First-principles data

At the PBEsol+D3 level, the (111) surface plane of Au1 Ga2 in Fm-3m (3.5 Å film) shows a workfunction of 4.31 eV. According to GGA-PBEsol, Al6 Ga1 in R-3m has an average DOS within approximately ±0.4 eV of the Fermi level of 0.363 states/eV per atom. At the GGA-PBEsol level, In4 N12 Sc3 Y5 in I-4m2 shows an E_form of -1.17 eV/atom. According to DFT-LDA, a neutral N vacancy (site 8 of 8) in GeSi5N8 in Pm (28-atom cell) (remark: doubtful) has a total magnetic moment per cell of 0.458 μB and a maximum spin magnetic moment on a single atom of 0.201 μB. According to GGA-PBE, the (010) surface plane of Ag1 Al3 Ta1 Ti1 in Amm2 (6.0 Å film) has a surface energy σ of 1.70 J/m². At the GGA-PBE level, Bi1 Sb1 Se2 Te1 in R3m shows an electron band mass of 0.12 mₑ. According to WC, the (100) surface of CoNiGeSi in P21 (9.1 Å film) has an average DOS within approximately ±0.2 eV of the Fermi level of 0.537 states/eV per atom. At the WC level, the (110) surface plane of galena (PbS) in Fm-3m (10.6 Å film) (remark: doubtful: it includes the strain energy of another functional's geometry) shows a surface energy σ of 0.65 J/m². According to GGA-PBEsol, the (010) surface of SnSiO4 in Cmmm (9.7 Å film) has a surface energy σ of 1.35 J/m². According to GGA-PBE, Cd4Te2SeS in P-42m has an electron band mass of 0.05 mₑ. According to GGA-PBEsol, the (110) surface plane of Al2 Ir1 Rh1 in P4/mmm (6.3 Å film) has a workfunction of 4.97 eV. At the GGA-PBE level, the (110) surface plane of Mo1 N1 W1 in I4_1md (7.5 Å film) shows an average DOS within approximately ±0.2 eV of the Fermi level of 0.606 states/eV per atom.